DFT results

| compound | space group | case | method | specific surface energy [J m-2] |
|---|---|---|---|---|
| barium iridium oxide Ba$_{2}$IrO$_{5}$ | Pnma, no. 62 | (101) surface plane | r2SCAN | 0.58 |
| Mg$_{3}$SeS$_{2}$ | Cc, no. 9 | (101) surface plane | r2SCAN | 0.62 |
| ordered Hg$_{0.5}$Cd$_{0.5}$Te$_{0.5}$Se$_{0.5}$ | R3m, no. 160 | (11$\bar{2}$0) surface plane | r²SCAN+rVV10 | 0.32 |
| zirconium oxide Zr$_{3}$O | P6$_{3}$22, no. 182 | (0001) surface plane | r2SCAN | 1.86 |